Calculated properties

vdW-DF2 gives MoRu5 (space group Cmmm, #65) (at 6 GPa) a DOS near EF (about ±0.2 eV) of 1.254 states/eV per atom.
DFT (PBEsol) predicts that HfSc5Ru8In2 (space group P2/m, #10) has a Debye temperature (elastic) of 370.6 K.
hybrid DFT (HSE06) gives Li7Mg5Ni4Ag2 (space group Cm) (+0.5% biaxial strain in the (001) plane) a DOS near EF (about ±0.4 eV) of 0.317 states/eV per atom.
MACE-MPA-0 (machine-learned potential) gives NbRu2Zn (space group Fm-3m) (on the lattice of WRu2Zn) an arithmetic mean of the Voigt and Reuss shear moduli of 114.4 GPa, an E_VRH of 303.4 GPa, a C11 of 422.3 GPa, a C12 of 226.0 GPa, a C44 of 126.7 GPa and a Hill-averaged Poisson ratio of 0.327.
DFT (PBEsol) predicts that Rb2PbTe2 (space group Ibam, #72) has a CBM effective mass of 0.88 m0.
DFT (PBEsol) gives MgGa2Se2S2 (space group C2, #5) (on the lattice of MgAl2Se2S2) an arithmetic mean of the Voigt and Reuss shear moduli of 19.42 GPa, an E_VRH of 50.50 GPa, a Hill-averaged Poisson ratio of 0.300, a vL (polycrystal) of 4.142 km s⁻¹ and a polycrystalline transverse sound velocity of 2.212 km s⁻¹.
DFT (PBEsol) gives Hf6VSb2 (space group P-62m) (at 3 GPa) a DOS near EF (about ±0.2 eV) of 0.738 states/eV per atom.
DFT (PBEsol) predicts that Pb2CrWO6 (space group Fm-3m, #225) (+0.8% uniaxial strain along [110]) has a DOS near EF (about ±0.2 eV) of 0.201 states/eV per atom, a spin polarization ratio near the Fermi energy of -93.52 %, a largest atomic spin magnetic moment of 2.303 Bohr magnetons, a strain energy of 0.354 meV/atom and an axial stress under uniaxial loading (tensile positive) of 1.386 GPa.